Simulation summary

Formula; Symmetry; System; Theory; Remark; Result
CSV2; #166; -; GGA-PBEsol; -; DOS within ~0.4 eV of E_F 0.667 states/eV per atom
Ag2Cu; #156; -; r2SCAN+rVV10; -; DOS within ~0.4 eV of E_F 0.260 states/eV per atom
Pd2ScY; #71; -; vdW-DF2; -; DOS within ~0.4 eV of E_F 0.823 states/eV per atom
ordered La3Sn0.5Ge0.5; #123; neutral Va_La defect (next to 8 La and 4 Sn), cell size N_atoms = 32; optB88-vdW; -; DOS within ~0.4 eV of E_F 1.191 states/eV per atom
GaPtSi; #216; neutral Va_Ga defect, cell size N_atoms = 48; HSE06; doubtful; DOS within ~0.4 eV of E_F 0.361 states/eV per atom
CuNiZr4; #97; -; HSE06; doubtful: the cell's symmetry or starting geometry may have kept it from a lower structure; DOS within ~0.4 eV of E_F 0.827 states/eV per atom
Ti5Ge3; P-31m; -; LDA; -; DOS within ~0.4 eV of E_F 0.771 states/eV per atom
TaWGe; P31m; -; GAM; -; DOS within ~0.4 eV of E_F 0.384 states/eV per atom
BiSb2Te4; #166; neutral Va_Te defect (6-fold site), cell size N_atoms = 28; rev-vdW-DF2; -; DOS within ~0.4 eV of E_F 0.245 states/eV per atom
Ta3AlC2; P63/mmc; P substituting for C, 1 in 16; GGA-PBEsol; -; DOS within ~0.4 eV of E_F 0.240 states/eV per atom
CaPt3P; C2/m; neutral Ca vacancy, 30-atom cell; GGA-PBEsol; -; DOS within ~0.4 eV of E_F 0.394 states/eV per atom
CoFe2Ni9; #123; -; r²SCAN; -; "DOS within ~0.4 eV of E_F 0.772 states/eV per atom; spin polarization near E_F -65.36 %; largest on-site spin moment 3.194 μ_B"